## C1 Ge2 Mn2 Pr1 in P4/mmm, No. 123
MACE-MPA-0 (machine-learned potential) results
formation energy: -0.39 eV atom⁻¹

## Ag2 Br1 Cl4 Hg3 in R3m, No. 160
GGA-PBE results
formation energy: -0.31 eV atom⁻¹